Compound	Space group	System	Method	Remark	Surface energy γ [J/m2]
Mg2SiSe4	I-4	(121) surface	r2SCAN+rVV10	-	0.68
Li2Pt5Al	Pbam	(041) surface	r2SCAN meta-GGA	-	1.55
SrLaYHfO6	P21, #4	(112) facet	r2SCAN meta-GGA	-	1.31
Li4Co4RuSi	P2/m, #10	(011) facet	DFT (PBEsol)	perhaps lowered by a distortion	1.05
ScRe2CoB3	Cmcm, #63	(131) facet	r2SCAN meta-GGA	-	2.59
Sr2Tc3O8	Cmmm, #65	(102) facet	r2SCAN meta-GGA	-	1.54
FeGaO3	P63/mmc, #194	(10-14) facet	r2SCAN+U	-	0.90
Na7VO6	Pna21	(100) surface	r2SCAN meta-GGA	perhaps lowered by a distortion	0.43
Mn3PdF8	R-3	(02-21) surface	r2SCAN meta-GGA	-	0.62
FeRhIn6	Pmn21, #31	(110) facet	DFT (PBEsol)	-	1.06
CsTl3Cd6Te8	P-3m1	(01-11) surface	r2SCAN+rVV10	-	0.29
Nb4V3Mn11	P-3m1, #164	(10-11) facet	r2SCAN meta-GGA	-	2.02
K2Mo2O7	C2/c, #15	(001) facet	r2SCAN meta-GGA	perhaps lowered by a distortion	0.21
YCoRu	Imma, #74	(011) facet	r2SCAN meta-GGA	-	1.75
1T-MoS2	-	(0001) facet	r2SCAN+rVV10	-	0.22
Nb2MnFe3	P63/mmc	(11-21) surface	r2SCAN meta-GGA	-	2.69